Simulation summary

When RaSi2S5 [No. 122] is calculated with DFT-r2SCAN, the density is 3.49 g/cm³, the energy above competing phases is -35 meV/atom and the cohesive energy is 4.47 eV/atom.
When YGeTe [No. 129] is calculated with DFT-r2SCAN, the density is 6.27 g/cm³, the energy above competing phases is 163 meV/atom, the cohesive energy is 4.44 eV/atom and the states at Fermi level is 0.48 per eV per atom.
We ran r²SCAN+rVV10 on LiGe2(AsO4)3 [No. 167] and found that its density is 4.23 g/cm³, its energy above competing phases is 44 meV/atom and its cohesive energy is 4.53 eV/atom.
We ran DFT-r2SCAN on Hf2Ta4Rh5Ir2Sb7 [No. 1] and found that its density is 11.34 g/cm³, its energy above competing phases is 1 meV/atom and its cohesive energy is 5.89 eV/atom.
When InTe [No. 194] is calculated with DFT-r2SCAN, the density is 5.35 g/cm³ and the cohesive energy is 2.81 eV/atom. Measurements on InTe (tetragonal, I4/mcm) find a density of 6.29 g/cm³.
We ran DFT-r2SCAN on HgZn6BeTe8 [P-42m] and found that its density is 5.91 g/cm³, its energy above competing phases is 10 meV/atom and its cohesive energy is 2.45 eV/atom.
When SrTaOF5 [Pmmn] is calculated with DFT-r2SCAN, the density is 5.94 g/cm³, the energy above competing phases is 23 meV/atom and the cohesive energy is 5.87 eV/atom.
When Cs2ScHfO3N [P21/m] is calculated with r²SCAN+rVV10, the density is 5.98 g/cm³, the energy above competing phases is 52 meV/atom and the cohesive energy is 5.81 eV/atom.